HSE06 gives PbSnS2 (Cm, No. 8) (remark: doubtful: the step to a band edge, which was taken from another method's bands, may not hold here) a theoretical direct gap E_g,dir of 0.387 eV.
GFN1-xTB (tight binding) predicts that SnSi11 (P-4m2) (+3% biaxial strain in the (001) plane) has a wavenumber of the lowest-lying optical phonon at the Brillouin zone centre (negative if imaginary) of 54.09 cm⁻¹.